Computed values

| Formula | System | Theory | Remark | Result |
|---|---|---|---|---|
| Cl diffusing along the Σ7 (321) grain boundary with symmetric tilt about [-111] in face-centred cubic Ir | - | RPBE | the same calculation in r2SCAN missed its lab check | Em(Cl_Ir–V_Ir) along [-111] 2.08 eV; Em(Cl_Ir–V_Ir) along [1-45] 2.33 eV |
| Cl diffusion along the coherent interface of Ir(111) with Ru(0001) | matched at 1:1 surface cells, rotated by 0°, Ru strained by 0.5% and 0.5% | DFT-PBEsol | the same calculation in r2SCAN missed its lab check; an idealized interface | Em(Cl_Ir–V_Ir) along [-101] 3.21 eV; Em(Cl_Ir–V_Ir) along [1-21] 3.21 eV |